Simulation summary

A Mo atom (in F5Mo; bonded to 5 F, and to O of the surface) of reacted MoF6 (split into F5Mo (on O and Sn) and F (on Sn)) on pristine (110) facet of rutile-type SnO$_{2}$ (coverage 0.78 per nm²) was studied in r2SCAN ΔSCF on r2SCAN+rVV10 geometries (remark: not checked against measurements; other products may be lower; less sure for a transition metal in a compound), where its initial-state Mo 3d5/2 chemical shift referenced to Mo bonded to 6 F atoms in the free MoF$_{6}$ molecule equals -0.11 eV.